Computed values

HSE06 ΔSCF on r2SCAN+rVV10 geometries predicts that a surface O atom (bonded to H and Si, and to Hf of the adsorbate; 3.3 Å below the adsorbate-free surface's top heavy atom) beside intact adsorbed HfF4 on α-cristobalite SiO2(101) with 2.4 OSiMe3 and 2.4 OH per nm² (coverage 0.61 per nm²) (remark: its lab check passed, but had no case like this; one of several forms of this termination) has an O 1s binding energy (referenced to the vacuum level of the adsorbate-free surface, calibrated to one measured line) of 539.08 eV and an O 1s binding energy shift relative to the substrate peak of 1.85 eV.
DD-PBE0 on HSE06 geometries predicts that C_i in beta-silicon nitride (P6_3/m) (charge 0, spin 1, about Cs symmetry, nucleus: Si with 3 N at 1.72 to 1.73 Å and 1 C at 1.86 Å, 2.55 Å from the atom with the most spin, mean of 2 alike) (remark: the isotropic part lacks core polarization) has a ²⁹Si isotropic hf coupling (A_xx + A_yy + A_zz)/3 of -79.4 MHz and an A_dip(²⁹Si) (A∥ = A_iso + 2A_dip) of -4.89 MHz.
RPBE//r2SCAN+rVV10 gives the reaction 1/2 H2(g) → H(surface) on AlN(10-10) slab, initially bare, with H surface coverage of 13.0 atoms per square nanometre (0.93 nm² surface cell) (remark: not checked against measurements) a mean differential reaction energy over the range from zero to this coverage of -0.69 eV and a ΔE_r averaged over the coverage interval starting at 8.6 nm⁻² and ending at this coverage of -0.59 eV.
LAK with a full core hole on r2SCAN geometries predicts that an O atom (neighbours Ga at 1.87 Å (which has 4 O), In at 2.12 Å (5 O), In at 2.15 Å (5 O)) in a-InGaZnO (In:Ga:Zn = 2:2:1) (undefected host, quenched structure no. 2, broadening width 1 eV, energies corrected to reproduce the experimental peak in ZnO) (remark: not checked against measurements; a learned potential made the glass) has a maximum cross-section σ_max of the 1st of 4 O K-edge absorption peaks of 1.10 Mb, an O K-edge absorption cross section at the 2nd of 4 peaks of 0.58 Mb, an O K-edge NEXAFS cross section at the 3rd of 4 maxima of 0.68 Mb and an O K-edge XAS peak cross-section (peak 4 of 4) of 0.43 Mb.
r2SCAN + harmonic transition-state theory gives an O vacancy near the interface of amorphous La2O3 on amorphous SiO2 (3.1 Å into the amorphous La2O3 from interface 1, total charge +1, reaction: H in the O vacancy → the vacancy + H on a nearby anion) (remark: one path at one site in one model; a lower spin state wasn't relaxed; only H's modes are counted; no tunnelling; not checked against measurements) a hydrogen/deuterium rate ratio of the forward reaction at 125 °C of 1.4 and a hydrogen/deuterium rate ratio of the forward reaction at 400 °C of 1.4.
LC-ωPBE-D3(BJ)/SMD//B3LYP-D4 predicts that the aqueous cleavage of the B-O bond of [B(OH)F2-OSiH3]⁻ (a cluster model of borosilicate glass) by acid hydrolysis with H3O⁺ (3 additional explicit water molecules, 1 M etchant, dissociative pathway) (remark: this method missed its lab check; the change with temperature is unreliable; rough, as its top isn't a saddle) has a log10 of the Eyring rate constant per bond (s⁻¹) at 80 °C and 1 M etchant of 1.8 and a log10 of the Eyring rate constant per bond (s⁻¹) at 160 °C and 1 M etchant of 2.2.
BEEF-vdW on rescaled rev-vdW-DF2 geometries gives Mo/Si-terminated tetragonal MoSi2(110) with one Mo atom at 0.1 Å depth replaced by Ga (remark: the same calculation in rev-vdW-DF2 missed its lab check on pure metals) a substitutional impurity formation energy (μ_Ga set by gaseous GaH3 minus 3/2 H2, μ_Mo by bulk solid Mo) of -0.18 eV and an energy of the impurity at this site relative to the same kind of site 4.6 Å deep (negative means more stable here) of -3.07 eV.
ωB97X-D3(BJ) predicts that gaseous Hdmap⁺ (doublet, cation of: 1-dimethylamino-2-propanol) has a r_min(C–H bond) of 1.096 Å, a r_max(C–H) of 1.107 Å, a shortest C–C bond distance of 1.521 Å, a d_max(C–C bond) of 1.546 Å, a bond length r(C-O) of 1.419 Å and a bond length r(O-H) of 0.966 Å.